Calculated properties

Task: estimate the r2SCAN+rVV10 result for HfO2–Y2O3–Al2O3 glass (70.1 mol% HfO2, 22.7 mol% Y2O3, 7.1 mol% Al2O3) (remark: a learned potential made the glass).
Answer: volumetric mass density 7.534 g/cm³, Young's modulus 137 GPa, average cation coordination number 6.24, bond length (mean) 2.154 Å and formation energy -3.74 eV atom⁻¹

Q: What does r2SCAN+rVV10 give for SiO2–Y2O3–SrO glass (80.2 mol% SiO2, 7 mol% Y2O3, 12.8 mol% SrO) (remark: a learned potential made the glass)?
A: The volumetric mass density is 2.956 g/cm³, the Young's modulus is 68.4 GPa, the average cation coordination number is 4.62, the bond length (mean) is 1.921 Å and the formation energy is -3.13 eV atom⁻¹.

Task: estimate the r2SCAN+rVV10 result for ZrO2–SiO2–Ta2O5 glass (55.2 mol% ZrO2, 40.6 mol% SiO2, 4.2 mol% Ta2O5) (remark: a learned potential made the glass).
Answer: volumetric mass density 4.329 g/cm³, Young's modulus 94.5 GPa, average cation coordination number 5.23, bond length (mean) 1.957 Å and formation energy -3.30 eV atom⁻¹

Q: What does r2SCAN+rVV10 give for HfO2–Al2O3–La2O3 glass (73.4 mol% HfO2, 18.4 mol% Al2O3, 8.2 mol% La2O3) (remark: a learned potential made the glass)?
A: The volumetric mass density is 7.609 g/cm³, the Young's modulus is 142 GPa, the average cation coordination number is 5.99, the bond length (mean) is 2.100 Å and the formation energy is -3.62 eV atom⁻¹.

Task: estimate the r2SCAN+rVV10 result for ZrO0.82N0.79 glass (remark: a learned potential made the glass).
Answer: volumetric mass density 5.613 g/cm³, Young's modulus 155 GPa, average cation coordination number 6.06, bond length (mean) 2.166 Å and formation energy -2.64 eV atom⁻¹

Task: estimate the r2SCAN+rVV10 result for amorphous Ge29Si19Se52 (remark: a learned potential made the glass).
Answer: volumetric mass density 4.020 g/cm³, Young's modulus 25.1 GPa, mean coordination number 2.97, bond length (mean) 2.398 Å and formation energy -0.205 eV atom⁻¹

Task: estimate the r2SCAN+rVV10 result for In2O3–ZnO–Al2O3–Ga2O3 glass (25.4 mol% In2O3, 46.2 mol% ZnO, 17.7 mol% Al2O3, 10.8 mol% Ga2O3) (remark: a learned potential made the glass).
Answer: volumetric mass density 5.432 g/cm³, Young's modulus 104 GPa, average cation coordination number 4.74, bond length (mean) 1.993 Å and formation energy -2.09 eV atom⁻¹

Q: What does r2SCAN+rVV10 give for Te35Se32Ge26S7 glass (remark: a learned potential made the glass)?
A: The volumetric mass density is 4.677 g/cm³, the Young's modulus is 18.0 GPa, the mean coordination number is 2.57, the bond length (mean) is 2.497 Å and the formation energy is -0.0874 eV atom⁻¹.

Q: What does r2SCAN+rVV10 give for amorphous As27Ge25Se30Te18 (remark: a learned potential made the glass)?
A: The volumetric mass density is 4.806 g/cm³, the Young's modulus is 21.6 GPa, the mean coordination number is 2.75, the bond length (mean) is 2.492 Å and the formation energy is -0.0342 eV atom⁻¹.

Q: What does r2SCAN meta-GGA give for Ni50Co28P22 glass (remark: a learned potential made the glass)?
A: The volumetric mass density is 8.051 g/cm³, the mean coordination number is 11.8, the bond length (mean) is 2.464 Å and the formation energy is -0.216 eV atom⁻¹.

Q: What does r2SCAN+rVV10 give for Sb20Se70Sn10 glass (remark: a learned potential made the glass)?
A: The volumetric mass density is 5.005 g/cm³, the Young's modulus is 18.7 GPa, the bond length (mean) is 2.596 Å and the formation energy is -0.155 eV atom⁻¹.

Task: estimate the r2SCAN+rVV10 result for Si0.63Al0.25Ba0.12O0.95N0.54 glass (remark: a learned potential made the glass).
Answer: volumetric mass density 3.213 g/cm³, Young's modulus 113 GPa, average cation coordination number 4.48, bond length (mean) 1.963 Å and formation energy -2.35 eV atom⁻¹

Task: estimate the a learned potential result for SiO2–Y2O3 glass (85.1 mol% SiO2, 14.9 mol% Y2O3).
Answer: volumetric mass density 2.941 g/cm³, total atomic number density 68.88 atoms/nm³ and average cation coordination number 4.582

Q: What does r2SCAN+rVV10 give for Se70Ag17Ga13 glass (remark: a learned potential made the glass)?
A: The volumetric mass density is 5.375 g/cm³, the Young's modulus is 28.0 GPa, the mean coordination number is 3.28, the bond length (mean) is 2.541 Å and the formation energy is -0.160 eV atom⁻¹.

Task: estimate the r2SCAN+rVV10 result for HfO2–Y2O3 glass (68.4 mol% HfO2, 31.6 mol% Y2O3) (remark: a learned potential made the glass).
Answer: volumetric mass density 7.499 g/cm³, Young's modulus 133 GPa, average cation coordination number 6.45, bond length (mean) 2.207 Å and formation energy -3.81 eV atom⁻¹

Q: What does r2SCAN+rVV10 give for Te53Ge25S17Sb5 glass (remark: a learned potential made the glass)?
A: The volumetric mass density is 4.940 g/cm³, the Young's modulus is 20.8 GPa, the mean coordination number is 2.60, the bond length (mean) is 2.589 Å and the formation energy is -0.0278 eV atom⁻¹.